tetragonal Pt-Cu compound PtCu₃ [I4/mmm] by DFT (r2SCAN) -> average imaginary part of the interband relative permittivity (800–2500 nm) 44
orthorhombic Nb-Pt compound Nb₂Pt₃ [Immm] by DFT (r2SCAN) -> B_0 252 GPa
orthorhombic Y-Ir-Ag-Al compound Y₂IrAgAl₄ [Amm2] by DFT (r2SCAN) -> shear modulus μ 57.2 GPa, modulus of elasticity in tension 143 GPa, ν 0.25, ρ 6.31 g/cm³, inverse volume compressibility 92.3 GPa, elastic anisotropy (universal index) 0.60
tetragonal cesium rubidium cadmium chloride (CsRbCdCl₄) [I4mm] by r²SCAN+rVV10 -> electron DOS effective mass 0.52 m₀, effective density of states in the conduction band at 300 K 9.5e+18 cm⁻³, energy separation between the two lowest conduction bands 2.00 eV, effective mass of a hole (m*_h) 1.7 m₀, density-of-states mass m_d* for holes 3.9 m₀, valence-band effective DOS at 300 K 1.9e+20 cm⁻³
Li4CaEuGe2 [Pmm2] by DFT (r2SCAN) -> cell volume per atom 21.5 Å3/atom
Y2ScSbO7 [Imma] by DFT (r2SCAN) -> Sc-site V_zz 5.30 ×10²¹ V/m², quadrupole asymmetry parameter for scandium 0.39, size of the Sc NMR quadrupolar coupling C_Q 28.2 MHz, highest zero-field quadrupole resonance frequency of the Sc nuclei 5.95 MHz, Sb-site V_zz 12.0 ×10²¹ V/m², quadrupole asymmetry parameter for antimony 0.37
monoclinic Mg-Ag-Al compound MgAg₆Al₂ [C2/c] by DFT (r2SCAN) -> Mg-site V_zz -0.15 ×10²¹ V/m², quadrupole asymmetry parameter for magnesium 0.21, size of the Mg NMR quadrupolar coupling C_Q 0.710 MHz, highest zero-field quadrupole resonance frequency of the Mg nuclei 0.211 MHz, Al-site V_zz -0.46 ×10²¹ V/m², quadrupole asymmetry parameter for aluminum 0.47
trigonal tungsten molybdenum selenide (W₂MoSe₆) [P3m1] by hybrid DFT (HSE06) -> computed direct band gap 1.65 eV, computed E_g (with SOC) 1.37 eV, computed smallest same-k valence-to-conduction gap with SOC 1.37 eV
rhombohedral sodium manganese tin iodide (Na₂MnSnI₆) [R3] by r²SCAN+U+rVV10 shifted to the HSE06 gap -> ordinary index n_o at 589 nm (E ⊥ c) 2.40, index of refraction along c at a wavelength of 589 nm 2.43
triclinic cadmium vanadium fluoride (CdVF₆) [P1̄] by r²SCAN+U -> ratio of bulk to shear moduli (K/G) 1.23, v_l 3.12 km s⁻¹, transverse speed of sound 1.95 km s⁻¹, Debye velocity 2.15 km s⁻¹, θ_D 267 K, glass limit of κ_lat 0.68 W m-1 K-1
rhombohedral palladium platinum selenide (PdPt₄Se₈) [R3̄m] by hybrid DFT (HSE06) -> computed VBM–CBM gap 0.00 eV
Ca3Rh2Cu [P4/mmm] by DFT (r2SCAN) -> B_0 61 GPa
NaCr3Se3 [P63/m] by DFT (r2SCAN) -> in-plane (ab) hole effective mass 27 m₀, hole effective mass along c 2.1 m₀
orthorhombic rubidium copper iodide (RbCu₂I₃) [Pnma] by r²SCAN+rVV10 -> occupation n_4p per Rb atom 6.0, centre of gravity of the occupied Rb 4p states with respect to the top of the valence band -10.98 eV, occupation n_3d per Cu atom 9.9, centre of gravity of the occupied Cu 3d states with respect to the top of the valence band -1.36 eV, occupation n_5p per I atom 5.5, centre of gravity of the occupied I 5p states with respect to the top of the valence band -2.74 eV
tetragonal La-Ir-In compound La₄IrIn₃ [P4/mmm] by DFT (r2SCAN) -> C11 72.5 GPa, C12 35.6 GPa, C13 50.8 GPa, C33 80.8 GPa, C44 23.5 GPa, C66 27.7 GPa
monoclinic Bi₂MoO₄(TeO₃)₂ [C2/c] by r²SCAN+rVV10 -> average partial charge on bismuth by Bader partitioning 2.09 e, average partial charge on molybdenum by Bader partitioning 2.81 e, average partial charge on tellurium by Bader partitioning 2.39 e, average partial charge on oxygen by Bader partitioning -1.18 e
triclinic C₄H₆Cl₄N₂Te [P1̄] by r²SCAN+rVV10 -> C45 0.4 GPa, C46 0.4 GPa, C56 -0.6 GPa
monoclinic gadolinium scandium bromide (GdScBr₆) [C2] by r²SCAN+rVV10 -> hole effective mass m_h* at 3° from the (001) normal 0.70 m₀, m_h at 3° to [100] 3.2 m₀, hole eff. mass (b direction) 5.9 m₀
CaIr6Ge3Si [P-6m2] by DFT (r2SCAN) -> unscreened plasma energy of the conduction electrons 3.44 eV, minimum principal-axis bare plasma energy ħω_p,min 3.38 eV, lowest plasmon energy 21.60 eV, fraction of incident sunlight absorbed by an opaque specimen 47 %, visible light transmission (VLT) through a 10 nm film 25 %, width of the energy range where the principal components of Re ε differ in sign 0.00 eV
D022-MgAl₃ [I4/mmm] by DFT (r2SCAN) -> C11 121 GPa, C12 53.5 GPa, C13 51.4 GPa, C33 114 GPa, C44 45.5 GPa, C66 47.4 GPa
tetragonal yttrium titanium ruthenium silicide (YTiRuSi₂) [I4̄m2] by DFT (r2SCAN) -> first-neighbor distance r(Si–Si) 2.41 Å, minimum Ru–Si interatomic distance 2.49 Å, minimum Ti–Si interatomic distance 2.49 Å, minimum Y–Si interatomic distance 3.06 Å
orthorhombic Li₂MnP₄O₁₂ [Pnma] by r²SCAN+U -> Li-site V_zz -0.122 ×10²¹ V/m², quadrupole asymmetry parameter for lithium 0.93, size of the Li NMR quadrupolar coupling C_Q 0.118 MHz, highest zero-field quadrupole resonance frequency of the Li nuclei 0.067 MHz, Mn-site V_zz -3.70 ×10²¹ V/m², quadrupole asymmetry parameter for manganese 0.89
tetragonal Mg-Rh-Sn compound MgRh₄Sn₆ [I4̄2m] by DFT (r2SCAN) -> density of states at the Fermi energy including spin-orbit interaction 0.24 per eV per atom
Hf2MnCo [Fm-3m] by DFT (r2SCAN) -> C11 309 GPa, C12 90.0 GPa, C44 73.9 GPa
tetragonal ordered Sr₀.₅Ca₀.₅RhGe [P4mm] by DFT (r2SCAN) -> real dielectric function ε_1(633 nm) 1.2, imaginary dielectric function ε_2(633 nm) 17
Cu2NiAl [P4/mmm] by DFT (r2SCAN) -> width of the energy range where the principal components of Re ε differ in sign 0.00 eV, average imaginary part of the interband relative permittivity (800–2500 nm) 27
monoclinic gadolinium tungsten oxide (Gd₂W₂O₉) [P2₁/c] by DFT (r2SCAN) -> shear modulus μ 58.5 GPa, modulus of elasticity in tension 153 GPa, ν 0.31, ρ 8.51 g/cm³, inverse volume compressibility 131 GPa, elastic anisotropy (universal index) 1.4
La2Cd2SbPO2 [P4mm] by DFT (r2SCAN) -> P-site V_zz 0.43 ×10²¹ V/m², quadrupole asymmetry parameter for phosphorus 0.00, O-site V_zz 0.36 ×10²¹ V/m², quadrupole asymmetry parameter for oxygen 0.11, size of the O NMR quadrupolar coupling C_Q 0.225 MHz, highest zero-field quadrupole resonance frequency of the O nuclei 0.067 MHz
33R-SiC by DFT (r2SCAN) -> distance to the convex hull 0.0 meV atom⁻¹, energy of cohesion 6.44 eV per atom, ρ 3.22 g/cm³ [lab value: SiC (phase not stated): density 3.21 g/cm³ (300 K); SiC (zinc blende, F-43m): cohesive energy 1185 kJ/mol, or 6.141 eV per atom]
tetragonal rubidium barium plutonium fluoride (Rb₂BaPuF₈) [I4̄m2] by r²SCAN+U -> total magnetic moment per atom 0.33 μ_B/atom
monoclinic cesium iron protactinium oxide (CsFePaO₅) [C2/c] by r²SCAN+U -> m_e* (15° from [100]) 0.70 m₀, electron effective mass along b 0.79 m₀, electron effective mass at 15° from the normal to the ab plane 1.9 m₀
orthorhombic La-Ir-Al compound La₂Ir₃Al₉ [Cmcm] by DFT (r2SCAN) -> average partial charge on lanthanum by Bader partitioning 1.27 e, average partial charge on iridium by Bader partitioning -4.72 e, average partial charge on aluminum by Bader partitioning 1.29 e